Calculated properties

Calculations on scandium indium selenide (ScInSe2) (space group R-3m) (temperature: 300, bands: hse06, carriers: electrons, doping: 19) with perturbation theory (r²SCAN) yield an ε_inf specified in the AMSET settings of 10.8.

With perturbation theory (r²SCAN), we obtain for cadmium gold gallium telluride (Cd2AuGaTe4) (space group I-42m) (temperature: 300, bands: hse06, carriers: electrons, doping: 19) an ε_inf specified in the AMSET settings of 10.6.

Calculations on thallium nickel oxide (Tl2Ni2O7) (space group Fd-3m) (temperature: 900, bands: hse06, carriers: electrons, doping: 19) with perturbation theory (r²SCAN+U) yield an ε_inf specified in the AMSET settings of 11.7.

With perturbation theory (r²SCAN), we obtain for MgCdSb4 (space group F222) (temperature: 600, bands: hse06, carriers: electrons, doping: 19) an ε_inf specified in the AMSET settings of 15.6.